the reaction Co(CO)3(NO)(g) + 3/2 O2(g) → Co(s) + 3 CO2(g) + NO(g) | r2SCAN+rVV10//rev-vdW-DF2 (remark: this method missed its lab check, putting depositions too far uphill) | reaction energy (electronic): -6.07 eV | free energy of reaction, ΔG_r, at 200 °C and a partial pressure of 1 bar for each gas: -6.74 eV | free energy of reaction, ΔG_r, at 300 °C and a partial pressure of 1 bar for each gas: -6.88 eV | free energy of reaction, ΔG_r, at 400 °C and a partial pressure of 1 bar for each gas: -7.02 eV
solution-phase Si–Cl scission by HF (halogen-etched silicon model cluster Si(SiH3)3–Cl, water as solvent), explicit solvation by 3 further H2O, 1 mol dm⁻³ etchant, by an associative mechanism | ωB97M-V/C-PCM//B3LYP-D4 (remark: this method missed its lab check; the change with temperature is unreliable; a lower path may exist) | log10(k_Eyring/s⁻¹) per bond at 80 °C with 1 mol/L etchant: 6.5
ZrN/Al0.75Y0.25N/ZrN stack in short circuit ((0001)-oriented wurtzite film, Zr-terminated (111) electrodes), 8-cation-plane alloy film, zigzag-chain minority-cation order, ZrN (rock salt) strained to match, abrupt contacts, single-domain state, planes indexed from the contact P points away from | r2SCAN+rVV10 (remark: not checked against measurements) | PDOS of cation plane 1 at the Fermi level: 0.11 per eV per cation | PDOS of cation plane 2 at the Fermi level: 0.013 per eV per cation | PDOS of cation plane 3 at the Fermi level: 0.0020 per eV per cation | PDOS of cation plane 4 at the Fermi level: 0.00022 per eV per cation | PDOS of cation plane 5 at the Fermi level: 0.00014 per eV per cation | PDOS of cation plane 6 at the Fermi level: 0.0011 per eV per cation
third transition state in the aqueous cleavage of the Si-Si bond of SiF3-SiH2CH3 (a cluster model of carbon-doped silicon) by HF2⁻, 3 further explicit waters, etchant at 1 mol/L, associative path; at this point: Si-Si breaks and 2 H transfers | ωB97M-V/SMD//B3LYP-D4 | Si-Si WBO (bond to leaving group): 0.27 | IAO atomic charge at the Si centre: 1.96 e | q_IAO(leaving Si): 0.22 e
bare Al(111), band of the skeletal bend at C bonded to O and Ru (mixed with the symmetric Ru-C stretch of C bonded to O and Ru; skeletal bend at Ru bonded to three Al and six C; the highest in wavenumber of 3 such; 2 modes per cell) at the reacting site after the step Ru(dmbd)(CO)3 → Ru(dmbd)(CO)2* + CO* (dmbd = 2,3-dimethylbutadiene), 1.1 nm² cell | rev-vdW-DF2 (remark: such values missed their lab check in r2SCAN+rVV10; the product may have lower forms) | intensity-weighted band center in the harmonic approximation: 511 cm^-1
indium zinc oxide (amorphous, 1 In per 1 Zn), random atom, defects: none | HSE06 ΔSCF on r2SCAN geometries (remark: not checked against measurements; a learned potential made the glass) | average O 1s binding energy shift of 56 sites with respect to the O average in the defect-free film: -0.01 eV | XPS binding-energy shift of O 1s from the oxygen average in the defect-free film (lowest value among 56 sites): -0.51 eV | maximum ΔE_B(O 1s) over 56 sites, referenced to the mean for O in the defect-free film: 0.51 eV | O 1s XPS BE shift variability between sites (1 SD, n = 56): 0.27 eV | mean O 1s binding-energy shift of the 3 sites coordinated by 2 In and 1 Zn, referenced to the mean for O in the defect-free film: -0.23 eV | mean O 1s binding-energy shift of the 20 sites coordinated by 2 In and 2 Zn, referenced to the mean for O in the defect-free film: 0.12 eV
low-cristobalite SiO2(101) surface with 4.9 Cl per 100 Å², etch step (*O)3SiCl + HF(g) + NH3(g) → (*O)2SiClF + *OH + NH3(g) (HF breaking the Si-O back bond, with NH3 as the proton's relay), periodic slab with a lateral area of 1.63 nm² | RPBE//r2SCAN+rVV10 (remark: not checked against measurements; a better way to the gas may need less) | energy required to desorb the volatile reaction product: 0.09 eV
reaction Ni(acac)2(g) + 12 N2O(g) → Ni(s) + 6 CO2(g) + 4 CO(g) + 7 H2(g) + 12 N2(g), acac: acetylacetonate | optB88-vdW//rev-vdW-DF2 (remark: this method missed its lab check, putting depositions too far uphill) | reaction energy (electronic): -21.99 eV | free energy of reaction, ΔG_r, at 200 °C and a partial pressure of 1 bar for each gas: -34.90 eV | free energy of reaction, ΔG_r, at 300 °C and a partial pressure of 1 bar for each gas: -37.13 eV | free energy of reaction, ΔG_r, at 400 °C and a partial pressure of 1 bar for each gas: -39.40 eV
Mo(PhEt)2 adsorbed on Mo(111), PhEt: ethylbenzene | rev-vdW-DF2 (remark: this method missed its lab check; an adsorbate's ring lies on the surface, and has nearly left its metal; some starts fell apart, so it may be short-lived) | E_ads (negative if bound): -2.61 eV
vapor-phase conversion of VCl4 to V((CH3)3CNH)Cl3 by protonolysis with (CH3)3CNH2 (byproduct HCl) | transition-state theory with Eckart tunneling on ωB97M-V//ωB97X-D3(BJ) (remark: this method missed its lab check on rates) | log₁₀ of the rate coefficient in cm³ molecule⁻¹ s⁻¹ at 100 °C in the high-pressure limit: -20.1 | log₁₀ of the rate coefficient in cm³ molecule⁻¹ s⁻¹ at 200 °C in the high-pressure limit: -19.0 | log₁₀ of the rate coefficient in cm³ molecule⁻¹ s⁻¹ at 300 °C in the high-pressure limit: -18.2 | log₁₀ of the rate coefficient in cm³ molecule⁻¹ s⁻¹ at 400 °C in the high-pressure limit: -17.7
bare NiSi(010), in the setting Pnma, whose b is the shortest axis, C atom (bonded to O and Cr; one of 5 alike) of intact adsorbed Cr(CO)6, coverage 0.89 per nm² | r2SCAN ΔSCF on r2SCAN+rVV10 geometries (remark: not checked against measurements; the thin slab distorts; the surface is metastable, as it has a lower form; at best metastable, as a reacted form is lower) | initial-state part of the C 1s shift (relative to C bonded to O and Cr in gaseous Cr(CO)6, after adding the adsorbate-free surface's work function): -0.46 eV
undercoordinated Ge atom (three bonds to Si, one dangling bond) near the boundary between SiO2 and the (001) surface of relaxed Si0.75Ge0.25, 0.5 Å into the Si0.75Ge0.25 from interface 2, total charge 0, reaction: Ge• + HCl → Ge-Cl + H | HSE06 hybrid DFT (remark: one path at one site in one model; not checked against measurements) | ΔE of reaction, isolated reactants to isolated products: 1.38 eV
monoclinic HfO2 in P21/c, vacancy of O next to interstitial H, on the O site with 3 Hf neighbours at a mean 2.08 Å, net spin 0 μB at charge +1 and 1 μB at charge 0 | HISS (remark: one charge is never the lowest (negative U); such values missed their lab check) | vertical photoionisation energy for electron release from charge state 0: 1.58 eV
amorphous Ga-Zn oxide (Ga:Zn = 1:5), O atom (bonded to 1 Ga and 3 Zn; 3.14 Å from the defect) at interstitial H (charge -1; as a hydroxyl; nearest metals Ga at 2.4 Å, Zn at 2.4 Å, Zn at 2.8 Å, Zn at 3.0 Å and Zn at 3.1 Å) | r2SCAN meta-GGA (remark: such values missed their lab check; a learned potential made the glass; metals trap two of the electrons, and in HSE06 such forms are almost never as stable as charge +1; includes a lasting rearrangement of the glass) | ¹⁷O QCC (C_Q): -0.91 MHz | EFG asymmetry parameter η: 0.37
Cu(111)/Si-terminated 3C-SiC(111) coincidence interface containing Cr, most open Cu site, solute density 1/0.72 nm⁻², coincidence cell 13:9, twist 13.9°, ε(SiC) = -1.4%, -1.4% | r2SCAN meta-GGA (remark: not checked against measurements; an idealized interface, with no sites tried inside the SiC) | dopant or impurity segregation energy, bulk Cu substitutional site as zero (negative if trapped): -0.11 eV
platinum silicide (Pt2Si) in I4/mmm, self-supporting film (orientation (112), thickness 0.81 nm), 4 atomic layers thick, [1-10] transport direction, T = 300 K | RPBE on rescaled r2SCAN geometries (remark: not checked against measurements) | ballistic conductance per unit width: 5.67 G₀/nm | ballistic conductance per unit cross-sectional area: 0.532 ×10¹⁵ S/m² | ballistic conductance per unit area relative to bulk: 0.999 | (σ/τ)/(σ/τ)_bulk at equal constant τ: 0.679